Calculated properties

N_O point defect close to the interface of amorphous HfO$_2$ on amorphous InGa$_3$Zn$_2$O$_8$ (2.3 Å into the a-InGa$_3$Zn$_2$O$_8$ from interface 1) was studied in HISS (remark: one site in one model; includes a wider rearrangement of the stack; its depth differs with its charge; the same calculation in HSE06 missed its lab check), where its (+5/+4) charge transition level above the VBM of amorphous InGa$_3$Zn$_2$O$_8$ equals 1.36 eV and its (+4/0) charge transition level above the VBM of amorphous InGa$_3$Zn$_2$O$_8$ equals 2.81 eV.
Within HISS, interstitial Ga atom in the vicinity of the a-Al$_2$O$_3$/a-InGa$_3$Zn$_2$O$_8$ interface (6.8 Å into the amorphous InGa3Zn2O8 from interface 1, bonded to 4 O at charge +3, bonded to 1 In + 3 O at charge +1) (remark: one site in one model; the glass itself may hold the carrier; not converged with the cell's size; the same calculation in HSE06 missed its lab check) is found to have a (+3/+1) charge transition level above the VBM of amorphous InGa$_3$Zn$_2$O$_8$ of 3.56 eV.